formula, symmetry, case, functional, remark, result
1T-hafnium disulphide, #164, interstitial Au (Au_i), DD-RSH-CAM, "not converged with the cell's size; a lower state may be missing; spin-orbit coupling matters here, and is left out; less sure for a partly filled d or f shell; a charge may not be stable; this method missed its lab check", transition level ε(+3/+2) measured from the VBM 0.40 eV; transition level ε(+3/+2) measured down from the CBM 1.66 eV
A-type lanthanum(III) oxide, -, "Ni on the La site (Ni_La), net spin 5 μB at charge +2 and 4 μB at charge +1", HISS, the same atoms are lower as another defect; the spin is unsure; the host itself traps this carrier about as well; this method missed its lab check, transition level ε(+2/+1) measured from the VBM 1.14 eV; transition level ε(+2/+1) measured down from the CBM 4.75 eV
Al_ad on free-standing puckered single-layer SnSe, -, -, dielectric-dependent range-separated hybrid r²SCAN, such values missed their lab check, transition level ε(+2/+1) measured from the VBM 0.21 eV; transition level ε(+2/+1) measured down from the CBM 1.98 eV; ε(+2/+1) − E_vac -4.87 eV; transition level ε(+1/-1) measured from the VBM 1.49 eV; transition level ε(+1/-1) measured down from the CBM 0.70 eV; ε(+1/-1) − E_vac -3.59 eV
sapphire (aluminium oxide), -, "interstitial H paired with Zr on the Al site (H_i–Zr_Al), in its lowest form at each charge", r2SCAN meta-GGA, the pair may not be bound; not checked against measurements, transition level ε(+2/0) measured from the VBM 3.36 eV; pressure derivative of the (+2/0) level position above the valence-band maximum -11 meV/GPa; pressure coefficient of the depth of the (+2/0) charge transition level below the conduction band edge 61 meV/GPa
rhombohedral perovskite lanthanum aluminum oxide, -, "vanadium on the Al site, net spin 2 μB at charge 0 and 3 μB at charge -1", r2SCAN meta-GGA, this method missed its lab check, transition level ε(0/-1) measured from the VBM 3.50 eV; transition level ε(0/-1) measured down from the CBM 0.89 eV
zircon (ZrSiO4), -, interstitial Ta (Ta_i), G0W0 from r²SCAN + r²SCAN relaxation energies, "a lower state may be missing; spin-orbit coupling matters here, and is left out; less sure for a partly filled d or f shell; the carriers may be the host's own; a charge may not be stable; the host's gap may be too narrow; not converged with the cell's size; not checked against measurements", transition level ε(-2/-3) measured from the VBM 6.40 eV
diamond cubic Si, Fd-3m, "Ga on Si's site next to S on Si's site, in its lowest form at each charge", r2SCAN meta-GGA, -, transition level ε(+1/0) measured from the VBM 0.62 eV; pressure derivative of the (+1/0) level position above the valence-band maximum -6 meV/GPa; pressure coefficient of the depth of the (+1/0) charge transition level below the conduction band edge -12 meV/GPa
ceria (cerium(IV) oxide), -, Ir on the Ce site (Ir_Ce), DD-RSH-CAM, "spin-orbit coupling matters here, and is left out; less sure for a partly filled d or f shell; r2SCAN misplaces the host's 4f levels", transition level ε(+4/+2) measured from the VBM 1.74 eV; transition level ε(+4/+2) measured down from the CBM 3.39 eV; transition level ε(+2/0) measured from the VBM 2.37 eV; transition level ε(+2/0) measured down from the CBM 2.77 eV; transition level ε(0/-1) measured from the VBM 2.40 eV; transition level ε(0/-1) measured down from the CBM 2.73 eV
trigonal tellurium, #152, interstitial Au (Au_i), HSE06 + a hydrogenic model with r²SCAN's band mass, "an unsure finite-size correction; a lower state may be missing; spin-orbit coupling matters here, and is left out; less sure for a partly filled d or f shell; this method missed its lab check", transition level ε(+1/0) measured from the VBM 0.61 eV; transition level ε(+1/0) measured down from the CBM 0.00 eV
Al4Sb3As, #215, "Ge on the Sb site (Ge_Sb), an ordered alloy", DD-RSH-CAM, "spin-orbit coupling matters here, and is left out; may be too deep; this method missed its lab check", transition level ε(0/-1) measured from the VBM 0.29 eV; transition level ε(0/-1) measured down from the CBM 1.18 eV
B1 magnesia, -, "Pb on the Mg site (Pb_Mg), net spin 1 μB at charge +1 and 0 μB at charge 0", HSE06 hybrid DFT, -, transition level ε(+1/0) measured from the VBM 3.10 eV; transition level ε(+1/0) measured down from the CBM 3.44 eV
hafnon (hafnium orthosilicate), -, Nb on the Si site (Nb_Si), HSE06 hybrid DFT, less sure for a partly filled d or f shell; the host's gap may be too narrow; this method missed its lab check, transition level ε(+1/0) measured from the VBM 4.82 eV; transition level ε(+1/0) measured down from the CBM 2.43 eV; transition level ε(0/-1) measured from the VBM 5.79 eV; transition level ε(0/-1) measured down from the CBM 1.45 eV; transition level ε(-1/-4) measured from the VBM 6.49 eV; transition level ε(-1/-4) measured down from the CBM 0.76 eV